Computed values

Crystal	Functional	Result
copper(I) chloride (110) [F-43m]/cobalt triantimonide (110) [Im-3] interface	r²SCAN+rVV10	shortest interatomic distance across the interface 2.25 angstrom
P63/mmc Mg(10-11) on P42/mnm MgH2(110)	r²SCAN+rVV10	shortest interatomic distance across the interface 1.92 angstrom; dipole-induced potential shift at the interface 0.256 eV